Calculations on the gas-phase reaction Ru(CO)3(tBu-dad) → Ru(CO)3 + tBu-dad (tBu-dad: 1,4-di-tert-butyl-1,4-diazabutadiene) with ωB97M(2)//PBE0-D3(BJ) (remark: not checked against measurements) yield a bond dissociation energy at 298 K (as an enthalpy) of 284.2 kJ mol⁻¹.
With HSE06 (partly with r2SCAN force constants) + T-matrix and Boltzmann transport, we obtain for an interstitial Na atom (Na_i) in alpha-alumina (charge state +1, free-carrier scattering neglected, directionally averaged) (remark: the same calculation in r2SCAN missed its lab check on dopants that give free carriers; the defect's scattering is probably a little low) a threshold defect concentration (10% decrease in lattice thermal conductivity κ_lat, 300 K) of 6.8e+19 cm⁻³.
With DD-RSH-CAM, we obtain for an Au atom occupying a B lattice site (Au_B) in h-boron nitride a highest thermodynamically stable charge state of 1 e and a lower end of the stable charge-state range of -2 e.
Calculations on a Ga atom (bonded to 4 O at 1.80 to 1.92 Å) in In-Ga-Zn oxide (amorphous, 1:3:6 metal atomic ratio) (quenched sample no. 3, free of defects) with LAK on r2SCAN geometries (remark: such values missed their lab check; a learned potential made the glass) yield a nuclear quadrupole coupling constant C_Q of ⁷¹Ga of -18.8 MHz.